Crystal & Space group & Method & Computed electronic band gap [eV] \\
\hline
ClLaO2Pb & I4mm & PBEsol & 2.94 \\